Simulation summary

Formula & Symmetry & Case & Functional & Remark & Result \\
\hline
PdCo & - & (001)-oriented film, about 9 Å thick ({311} on the underlying cubic axes), with Rh for the outermost Pd & GGA-PBE & - & electronic density of states near the Fermi level (within about 0.2 eV) 1.221 states/eV per atom; spin polarization near E_F -55.55 %; largest atomic spin magnetic moment 1.986 μ_B \\
FeSe (iron(II) selenide) & P4/nmm, No. 129 & 2D sheet, 2 layers & GGA-PBEsol & doubtful & electronic density of states near the Fermi level (within about 0.2 eV) 0.737 states/eV per atom \\